Relaxed structures from a DFT study of randomly placed B atoms on Si sites in CoSi (P213); 12.0 per 100 lattice sites, or 24% of the Si sites, begun with parallel moments

They can include metastable forms, forms that only their symmetry keeps from distorting, and reference structures, such as a clean host or a free molecule. Many lattices were held, and may come from another functional. Learned potentials proposed many of the starting structures, and made any amorphous part.

A periodic cell (23 B, 96 Co and 73 Si atoms, net moment 3.8 μB), relaxed in PBEsol with the lattice free:
192
Lattice="-0.0088 -8.6537 -8.6341 0.0011 -8.5843 8.5647 -12.93 -0.0058 -0.0074" pbc="T T T"
Co -8.016 -8.042 -7.98
Co -3.699 -8.021 -7.981
Si -10.122 -7.967 -7.14
Si -5.776 -7.941 -7.084
Si -1.519 -7.946 -7.144
Co -11.449 -9.273 -5.876
Co -7.133 -9.203 -5.85
Co -2.864 -9.168 -5.853
B -3.668 -11.495 -5.773
Si -12.258 -7.139 -5.816
B -7.885 -7.18 -5.741
B -3.626 -7.196 -5.711
Co -1.653 -11.401 -5.051
Co -10.169 -11.436 -5.002
Co -5.846 -11.422 -4.997
Si -9.321 -9.3 -5.023
Si -5.017 -9.295 -4.992
Si -0.737 -9.304 -5.01
B -5.036 -5.08 -4.986
Si -9.303 -5.028 -5.007
Co -10.162 -7.135 -4.897
Co -5.831 -7.067 -4.896
Co -1.6 -7.115 -4.929
Co -3.679 -12.262 -3.786
Co -8.035 -7.963 -3.761
Si -2.913 -5.778 -3.77
Co -12.301 -12.339 -3.743
Co -7.989 -12.323 -3.711
Si -11.442 -10.079 -3.682
Si -7.126 -10.069 -3.672
Si -2.843 -10.041 -3.699
Co -12.425 -8.002 -3.684
Co -3.776 -7.942 -3.731
Co -8.006 -3.724 -3.684
Si -11.49 -5.883 -3.631
Si -7.141 -5.83 -3.609
B -1.445 -3.671 -2.983
Si -10.105 -12.269 -2.858
Si -5.79 -12.232 -2.854
Si -1.471 -12.25 -2.879
B -10.032 -7.917 -2.906
B -5.76 -7.888 -2.938
B -1.443 -7.912 -2.882
Si -10.137 -3.667 -2.885
Co -9.263 -14.473 -2.804
Co -4.926 -14.437 -2.823
Co -9.251 -10.129 -2.816
Co -4.934 -10.119 -2.779
Co -0.641 -10.147 -2.828
Co -0.638 -5.986 -2.793
Co -9.286 -5.928 -2.804
Si -5.802 -3.673 -2.828
Co -0.613 -14.445 -2.741
Co -4.981 -5.87 -2.749
Co -11.374 -9.123 -1.657
Co -2.705 -4.867 -1.72
Co -2.726 -9.173 -1.628
Co -6.986 -9.141 -1.633
Co -11.435 -4.971 -1.593
Si -3.625 -2.87 -1.567
Si -7.982 -15.788 -1.515
Si -3.616 -15.752 -1.536
Co -11.469 -13.524 -1.482
Co -7.092 -13.548 -1.534
Co -2.715 -13.539 -1.538
Si -12.268 -11.434 -1.504
Si -7.937 -11.401 -1.467
Si -3.606 -11.415 -1.495
B -12.251 -7.213 -1.525
Si -7.913 -7.134 -1.498
Si -3.626 -7.1 -1.526
Co -7.012 -4.974 -1.451
Si -12.294 -2.888 -1.508
Si -7.935 -2.87 -1.488
B -0.724 -13.595 -0.799
Si -9.28 -9.272 -0.758
Si -0.65 -9.266 -0.771
Co -10.241 -7.125 -0.759
Si -0.685 -4.992 -0.753
Co -5.833 -15.709 -0.663
Co -1.472 -15.627 -0.678
B -12.451 -15.055 -0.689
Si -4.987 -13.594 -0.669
Si -4.987 -9.234 -0.686
Co -1.505 -7.101 -0.735
Si -9.296 -5.04 -0.704
B -5.024 -5.012 -0.732
Si -9.332 -0.691 -0.679
Si -4.974 -0.698 -0.657
Co -10.314 -15.663 -0.629
Si -9.359 -13.624 -0.623
Co -1.487 -11.462 -0.574
Co -10.154 -11.432 -0.603
Co -10.152 -2.863 -0.571
Co -5.831 -2.799 -0.622
Co -1.559 -2.822 -0.588
Co -5.893 -11.304 -0.541
Co -5.843 -6.92 -0.538
Co -12.359 -16.624 0.526
Co -12.288 -8 0.501
Co -3.742 -3.812 0.469
B -11.365 -14.272 0.648
Co -12.398 -12.385 0.578
Co -8.03 -12.314 0.624
Co -3.7 -12.297 0.608
Co -7.924 -8.092 0.566
Co -3.653 -8 0.59
Si -11.435 -5.773 0.591
Si -2.777 -5.788 0.611
Co -8.028 -3.768 0.635
Co -12.391 -3.7 0.625
Si -7.133 -14.436 0.695
Si -2.779 -14.373 0.653
Si -11.461 -10.192 0.672
Si -2.787 -10.161 0.702
B -7.185 -10.095 0.678
B -7.202 -5.753 0.669
Si -2.844 -1.578 0.744
Si -11.477 -1.52 0.656
Si -7.14 -1.504 0.686
Co -0.506 -14.431 1.351
B -1.408 -12.257 1.41
B -10.012 -12.22 1.385
Co -9.203 -10.21 1.419
Si -10.082 -7.964 1.382
Si -1.458 -7.935 1.411
Co -9.176 -5.866 1.445
Si -5.749 -3.742 1.414
B -10.032 -3.621 1.438
B -1.44 -3.584 1.393
Co -9.214 -14.516 1.548
Co -0.593 -10.333 1.548
Si -5.752 -7.952 1.462
Co -0.629 -5.796 1.483
Co -9.28 -1.603 1.506
Co -0.68 -1.568 1.516
Si -5.747 -12.238 1.568
Co -4.86 -10.209 1.578
Co -4.788 -5.916 1.56
Co -4.884 -1.615 1.588
Co -4.829 -14.47 1.683
Co -11.37 -13.466 2.537
Co -2.746 -13.374 2.631
Co -7.089 -9.324 2.64
Co -11.327 -4.882 2.649
Co -2.76 -4.718 2.63
Co -11.408 -9.26 2.687
Co -2.792 -9.178 2.725
Si -12.249 -7.121 2.75
Co -7.079 -5.008 2.659
Co -7.012 -13.602 2.785
B -12.244 -11.558 2.751
Si -7.969 -11.489 2.773
B -3.573 -11.467 2.768
Si -7.911 -7.187 2.751
B -3.617 -7.219 2.796
Si -7.95 -2.862 2.796
Si -12.278 -2.846 2.777
Si -0.688 -13.559 3.469
Co -10.258 -11.446 3.505
Co -1.621 -11.443 3.641
Si -9.284 -9.344 3.553
Si -4.999 -9.272 3.596
Si -0.682 -9.349 3.563
Co -10.135 -7.082 3.621
Co -5.805 -7.063 3.627
Co -1.611 -7.041 3.574
Si -9.278 -4.967 3.559
Si -4.938 -4.948 3.559
Si -0.691 -4.927 3.561
Co -5.949 -11.299 3.726
Co -3.807 -12.326 4.66
Co -12.376 -12.315 4.784
Co -12.339 -8.001 4.822
Co -3.66 -7.924 4.822
Si -11.484 -10.123 4.869
Si -2.875 -10.105 4.882
Co -7.98 -8.074 4.886
Si -2.814 -5.722 4.913
B -7.202 -10.082 4.978
Si -11.465 -5.819 5.016
Si -7.137 -5.791 4.951
Co -0.69 -10.252 5.738
Co -9.213 -10.165 5.744
Si -5.777 -7.934 5.729
Si -1.436 -7.899 5.745
Co -4.957 -10.14 5.763
Si -10.167 -7.92 5.769
Co -11.419 -9.304 7.001
Co -7.097 -9.27 6.974
Co -2.773 -9.228 7.013
Si -0.661 -9.262 7.837

A periodic cell (23 B, 96 Co and 73 Si atoms, net moment 13.1 μB), relaxed in PBEsol with the lattice free:
192
Lattice="4.2867 -8.6342 4.3223 12.9118 4.3273 -0.0315 -0.0125 4.2703 12.8855" pbc="T T T"
Co 4.842 0.606 0.462
Si 10.076 2.855 0.582
Si 2.797 0.657 1.418
Si 7.08 0.661 1.415
Si 11.421 0.665 1.409
Co 7.945 2.772 1.425
Co 3.674 -1.51 1.53
Co 12.296 2.784 1.453
Co 10.083 -0.672 2.663
Co 10.119 3.672 2.733
Si 9.188 -2.877 2.778
Si 4.918 -2.836 2.847
Co 1.534 -0.611 2.772
Co 5.778 -0.605 2.752
Co 14.537 -0.608 2.788
Si 9.244 1.465 2.777
Si 13.575 1.497 2.809
Si 4.907 1.473 2.875
B 3.608 -5.09 3.598
B 7.86 -5.034 3.609
Co 15.736 -2.728 3.608
Si 7.868 -0.687 3.612
Si 12.206 -0.689 3.6
Si 7.903 3.617 3.601
Si 12.258 3.607 3.597
Co 11.32 -2.81 3.664
Co 2.694 -2.717 3.746
Co 6.946 -2.739 3.732
Si 3.578 -0.664 3.696
Co 7.04 1.538 3.682
Co 11.365 1.52 3.652
Co 2.699 1.557 3.906
Co 4.868 -8.082 4.849
Co 4.792 -3.787 4.839
Co 13.449 -3.749 4.817
Si 5.741 -5.813 4.942
Si 9.959 -5.809 4.911
Co 9.071 -3.744 4.856
Si 10.003 -1.492 4.947
Si 14.387 -1.483 4.945
Co 0.698 0.488 4.936
Co 9.179 0.64 4.928
Co 13.508 0.629 4.902
B 1.471 -1.481 4.993
B 5.709 -1.425 5
Co 4.852 0.584 5.027
Si 10.07 2.787 4.997
Si 5.766 2.8 5.093
Si 11.355 -3.7 5.725
Si 15.701 -3.679 5.685
Co 3.656 -5.888 5.819
Si 7.009 -3.662 5.759
Si 2.739 -3.626 5.766
Co 3.756 -1.586 5.782
Co 7.88 -1.56 5.826
Co 12.237 -1.557 5.8
B 2.88 0.682 5.806
Si 7.101 0.689 5.808
Si 11.412 0.689 5.793
Co 12.455 2.698 5.84
Si 11.488 4.952 5.755
Co 7.922 -5.882 5.869
Co 3.701 2.639 5.995
Co 8.014 2.746 6.023
Co 1.626 -0.67 6.903
Co 5.78 -0.621 7.014
Si 0.82 1.447 7.03
Co 5.81 -4.976 7.123
Co 10.053 -4.954 7.089
Si 13.542 -2.853 7.089
Si 9.182 -2.843 7.142
Co 10.027 -0.56 7.055
Co 14.368 -0.577 7.068
B 4.913 1.238 7.067
B 13.641 1.421 7.094
B 9.347 1.479 7.148
Co 10.141 3.661 7.05
Si 4.959 -7.155 7.186
Si 4.959 -2.855 7.151
Co 5.942 3.73 7.186
Si 3.614 -5.021 7.932
Co 2.703 -2.808 7.944
Si 3.64 -0.706 7.859
Si 12.158 -0.658 7.913
Si 7.821 -0.637 7.949
B 7.894 3.552 7.945
Si 12.283 3.581 7.884
Co 11.414 5.842 7.932
Co 11.32 -2.803 7.966
Co 15.656 -2.811 7.964
Co 2.887 1.516 7.998
Co 11.315 1.499 7.981
Co 6.871 1.625 7.98
Si 7.848 -5.014 8.059
Co 6.971 -2.721 8.103
B 4.551 2.62 8.179
Co 4.937 0.546 9.149
Co 9.167 0.668 9.119
Co 13.462 0.671 9.143
Co 9.153 4.913 9.147
Co 13.511 -3.725 9.225
Si 14.368 -1.469 9.25
Si 9.984 2.817 9.189
Si 14.364 2.826 9.197
Si 1.592 2.86 9.238
Co 13.573 4.941 9.157
Co 4.965 -3.792 9.254
Co 9.189 -3.698 9.288
Si 10.036 -1.441 9.261
B 5.846 3.029 9.334
B 5.754 -5.775 9.404
B 5.773 -1.436 9.359
Si 7.049 0.722 10.033
B 11.438 0.689 9.954
Co 7.867 2.81 10.012
Si 7.063 4.985 10.006
Si 11.443 4.992 10.027
Si 11.423 -3.633 10.109
Co 3.781 -1.567 10.072
Co 12.25 -1.485 10.105
Co 16.662 -1.548 10.084
Si 2.897 0.631 10.108
Si 15.752 0.677 10.053
Co 12.205 2.672 10.085
Si 7.138 -3.653 10.215
Co 7.925 -1.47 10.219
Co 3.905 2.677 10.154
Co 12.359 7.168 10.155
Co 5.829 -0.579 11.325
Co 14.437 -0.622 11.347
Co 10.162 -0.51 11.275
Co 5.733 3.73 11.303
Co 10.103 3.682 11.315
Co 14.452 3.652 11.328
Co 5.835 -5.006 11.356
Si 13.555 -2.853 11.408
Si 5.043 -2.826 11.443
Si 9.203 1.495 11.354
Si 13.544 1.461 11.402
Co 1.701 3.651 11.37
Si 9.275 5.821 11.395
Si 13.659 5.818 11.374
Si 9.206 -2.819 11.481
B 5 1.375 11.484
B 7.815 -0.608 12.138
B 3.673 3.57 12.102
B 12.22 7.934 12.13
Si 3.667 -0.73 12.202
Si 16.56 -0.689 12.237
Si 12.189 -0.628 12.206
Co 6.973 1.477 12.222
Co 2.931 1.577 12.238
Si 7.88 3.597 12.154
Si 12.2 3.617 12.19
Co 6.984 5.843 12.192
Co 11.436 5.899 12.195
Co 11.362 -2.745 12.276
Co 15.71 1.487 12.327
Co 11.23 1.591 12.328
Co 7.034 -2.489 12.424
Co 9.119 0.523 13.405
Co 4.938 -3.68 13.543
Co 9.194 -3.742 13.507
Co 4.945 0.521 13.486
Co 13.522 0.601 13.512
Si 1.494 2.78 13.525
Si 5.676 2.783 13.463
B 9.991 2.853 13.539
Co 9.223 4.851 13.456
Co 13.559 4.912 13.465
Si 10.018 -1.508 13.56
Si 14.399 -1.477 13.573
Si 14.408 2.78 13.579
B 5.728 -1.469 13.69
Si 7.102 0.562 14.322
Co 7.982 2.718 14.321
Si 7.189 -3.661 14.382
Si 2.853 0.641 14.382
Si 11.367 0.673 14.368
B 15.873 0.727 14.36
Co 12.26 2.754 14.385
Co 3.727 -1.571 14.453
Co 12.257 -1.501 14.515
Co 8.049 -1.599 14.609
Co 5.847 -0.692 15.634
Co 14.631 -0.564 15.602
Si 4.983 -2.918 15.693
B 9.274 -2.905 15.743
Co 10.113 -0.665 15.673
Si 13.577 1.417 15.665
B 12.038 -0.753 16.519
Co 7.116 -2.75 16.562

A periodic cell (23 B, 96 Co and 73 Si atoms, net moment 12.7 μB), relaxed in PBEsol with the lattice free:
192
Lattice="-0.0043 -8.5989 -8.6308 -0.0265 -8.6022 8.6341 -12.9174 -4.3233 0.0174" pbc="T T T"
Co -12.253 -12.303 -7.977
Si -2.848 -10.108 -7.952
B -10.102 -12.211 -7.244
Co -0.623 -10.161 -7.103
Co -4.974 -10.147 -7.09
Si -1.488 -7.933 -7.126
Co -9.306 -10.204 -7.046
Co -7.064 -9.148 -5.951
Co -11.343 -13.466 -5.884
Co -7.118 -13.529 -5.841
Si -3.644 -11.453 -5.801
Co -2.791 -9.219 -5.831
Si -12.228 -11.393 -5.741
Si -8.01 -11.412 -5.727
Si -3.667 -7.072 -5.719
Si -9.33 -13.563 -4.954
Si -4.96 -13.636 -5.001
Si -9.311 -9.29 -4.95
Si -0.672 -9.269 -4.97
Si -5.032 -9.238 -4.991
Co -5.847 -7.02 -4.962
Co -1.53 -11.416 -4.942
Co -5.949 -11.298 -4.866
Co -1.578 -7.002 -4.844
Co -10.241 -11.332 -4.725
Co -12.341 -16.667 -3.709
Si -2.846 -14.398 -3.655
Co -3.716 -12.276 -3.69
Co -12.262 -7.985 -3.728
Co -7.989 -8.047 -3.685
Co -3.671 -7.968 -3.66
Si -11.417 -14.387 -3.619
Si -7.176 -14.39 -3.607
Co -12.285 -12.281 -3.649
Co -8.109 -12.261 -3.614
Si -2.827 -10.072 -3.614
B -11.493 -9.995 -3.562
B -2.868 -5.756 -3.609
B -7.231 -10.062 -3.549
Si -5.81 -7.923 -2.861
Si -10.048 -16.591 -2.76
Co -4.972 -14.432 -2.758
Co -0.617 -14.434 -2.768
Si -5.86 -12.189 -2.808
Si -1.49 -12.243 -2.84
B -10.105 -12.142 -2.813
Co -9.267 -10.176 -2.792
Co -4.974 -10.112 -2.758
Si -10.139 -7.933 -2.839
Si -1.469 -7.85 -2.761
Co -4.859 -5.819 -2.841
Co -0.568 -5.778 -2.762
Si -1.414 -3.646 -2.806
Co -9.197 -14.514 -2.698
Co -0.617 -10.073 -2.695
Co -9.149 -5.941 -2.71
Co -11.321 -13.479 -1.572
Co -11.475 -9.196 -1.584
Co -7.146 -9.199 -1.599
Co -2.711 -4.974 -1.567
Co -11.326 -17.887 -1.484
Co -7.227 -17.753 -1.511
Si -12.226 -15.743 -1.464
Co -7.117 -13.542 -1.5
Co -2.818 -13.52 -1.506
Si -12.249 -11.435 -1.481
Co -2.683 -9.19 -1.468
B -12.216 -7.228 -1.465
B -7.943 -7.242 -1.465
Si -3.587 -7.084 -1.491
Co -7.153 -4.834 -1.523
Si -3.631 -2.883 -1.489
B -7.977 -15.782 -1.385
Si -3.688 -15.748 -1.44
Si -7.976 -11.406 -1.445
Si -3.656 -11.389 -1.449
B -0.702 -4.941 -0.833
B -9.325 -17.945 -0.717
Si -9.273 -13.576 -0.663
Si -0.694 -13.58 -0.663
Si -9.316 -9.291 -0.704
B -0.717 -9.319 -0.687
Co -10.212 -7.136 -0.653
Co -5.943 -7.075 -0.685
Si -9.308 -5.019 -0.662
Si -4.993 -5.006 -0.692
Co -10.09 -19.943 -0.562
Si -5.094 -17.893 -0.635
Co -10.13 -15.684 -0.616
Co -1.554 -15.703 -0.604
Si -5.041 -13.584 -0.623
Co -10.173 -11.389 -0.609
Co -1.498 -11.295 -0.618
Si -5.026 -9.227 -0.648
Co -5.937 -2.806 -0.645
Co -1.496 -2.825 -0.639
Co -5.961 -15.729 -0.545
Co -5.927 -11.282 -0.549
Co -1.51 -6.887 -0.49
Co -8.141 -16.625 0.522
Co -12.355 -8.083 0.491
Si -7.274 -18.681 0.619
Co -12.49 -12.386 0.585
Co -3.721 -12.256 0.642
Co -7.96 -8.058 0.563
Co -3.615 -7.873 0.594
Co -3.648 -3.791 0.636
Co -8.093 -3.665 0.643
Si -11.449 -18.713 0.738
Co -12.329 -16.598 0.656
Co -3.826 -16.576 0.695
Si -11.484 -14.399 0.679
Si -7.202 -14.404 0.721
Si -2.898 -14.391 0.713
Co -8.008 -12.247 0.684
Si -11.564 -10.172 0.659
B -7.191 -10.076 0.717
Si -2.756 -9.983 0.704
Si -11.444 -5.819 0.659
Si -7.179 -5.788 0.654
B -2.937 -5.761 0.701
B -1.398 -8.025 1.386
Si -1.44 -3.766 1.433
Si -10.166 -16.542 1.503
B -5.809 -16.498 1.471
Si -10.138 -12.215 1.511
Si -5.855 -12.156 1.527
Si -1.502 -12.221 1.517
Co -9.125 -10.207 1.548
Co -4.902 -10.094 1.524
Si -10.105 -8.011 1.46
Si -5.742 -7.919 1.49
Co -9.28 -5.845 1.543
Co -4.86 -5.848 1.53
Si -5.816 -3.639 1.492
Co -5.042 -14.463 1.602
Co -9.292 -14.444 1.573
Co -0.669 -14.426 1.559
Co -0.582 -10.17 1.597
Co -0.619 -6.059 1.712
B -2.67 -6.942 2.127
Co -7.098 -9.321 2.676
Co -2.689 -9.027 2.742
Co -2.689 -5.019 2.739
Si -7.977 -15.728 2.839
Co -11.445 -13.47 2.783
Co -7.067 -13.477 2.845
Co -2.836 -13.534 2.828
Co -11.446 -9.323 2.761
Si -12.276 -7.221 2.827
Si -7.964 -7.183 2.804
Co -11.441 -17.764 2.864
B -12.263 -15.746 2.938
B -7.847 -11.471 2.854
Si -3.661 -11.421 2.853
B -12.208 -11.487 2.973
B -5.048 -13.633 3.598
Si -9.274 -9.368 3.636
Si -0.631 -9.266 3.624
Si -4.96 -9.203 3.601
B -0.655 -5.037 3.604
Co -10.333 -15.595 3.743
Si -9.345 -13.581 3.683
Si -0.716 -13.555 3.676
Co -10.199 -11.407 3.698
Co -5.866 -11.364 3.684
Co -1.531 -11.355 3.708
Co -10.167 -7.13 3.7
Co -5.899 -7.077 3.692
Co -1.459 -7 3.734
Co -12.248 -12.371 4.947
Co -3.722 -12.428 4.89
Co -8.009 -12.249 4.865
Co -8.027 -8.028 4.939
B -11.52 -14.397 5.02
Si -7.135 -14.376 5.03
Si -11.492 -10.136 4.967
Si -7.157 -10.107 5.009
Si -2.825 -10.071 4.979
Co -3.685 -7.974 4.977
Si -10.044 -12.296 5.848
Si -5.82 -12.256 5.766
Si -1.464 -7.958 5.801
Si -5.844 -7.926 5.823
Co -0.493 -10.206 5.855
Co -4.944 -10.142 5.859
Co -9.188 -10.219 6.001
Co -11.401 -13.655 7.002
Co -2.8 -9.264 7.114
Si -12.211 -11.488 7.168
B -7.978 -11.452 7.282
Si -0.649 -9.329 7.947
